Cu11Zn (P2/m) / r²SCAN / states at the Fermi level 0.28 per eV per atom
Mg2Pd6Te (P-62m) / r²SCAN / resistivity times mean free path along worst axis 23.7 ×10⁻¹⁶ Ω m²
CaScAuZn (P4mm) / r²SCAN / mean Bader basin volume (Ca) 14.6 Å³ / mean Bader basin volume (Sc) 11.7 Å³ / mean Bader basin volume (Au) 31.4 Å³ / mean Bader basin volume (Zn) 27.4 Å³
Cs3NpPu3Te8 (R-3m) / r2SCAN+rVV10 / field gradient Vzz (Cs) -8.78 ×10²¹ V/m² / field gradient's asymmetry (Cs) 0.48 / quadrupole coupling size (Cs) 0.728 MHz / highest NQR line (Cs) 0.152 MHz
Ag3ClF3 (P-1) / r²SCAN / volume 17.0 Å³/atom
NiIr (P4/mmm) / r²SCAN / states at Fermi level with spin-orbit coupling 0.91 per eV per atom / cohesive energy with spin-orbit coupling 5.44 eV/atom
Rb2MnBr4 (I4/mmm) / r2SCAN+U+rVV10 / distance to the next valence band of its spin 0.15 eV
C23H16 (P21) / r2SCAN+rVV10 / electrons per atom (filled shells, C 2p) 3.1 / band centre from the valence band top (filled shells, C 2p) -5.50 eV / electrons per atom (filled shells, H 1s) 0.7 / band centre from the valence band top (filled shells, H 1s) -6.09 eV